First-principles data

W2Mo [No. 63] by PET-OMAD-S (machine-learned potential) → formation enthalpy 0.00 eV per atom
PtAg3 [Pm-3m] by optB88-vdW (remark: doubtful: it includes the strain energy of another functional's geometry) → formation enthalpy 0.01 eV per atom
Hf2TiMoN2 [No. 38] by DFT-HSE06 (remark: doubtful: it includes the strain energy of another functional's geometry) → formation enthalpy -1.09 eV per atom
CdZnGe2As4 [No. 82] by vdW-DF3-opt2 → formation enthalpy -0.08 eV per atom
Cd3Zn5O8 [No. 6] by DFT-r2SCAN → formation enthalpy -1.43 eV per atom
Ba3RhC3N3 [No. 176] by DFT-r2SCAN → formation enthalpy -0.78 eV per atom
Na2TcI6 [No. 148], nanosheet, 1L nanosheet by vdW-DF3-opt1 → formation enthalpy -0.77 eV per atom
Zr3TiTe12 [Cm] by DFT (LDA) (remark: doubtful: it includes the strain energy of another functional's geometry) → formation enthalpy -0.67 eV per atom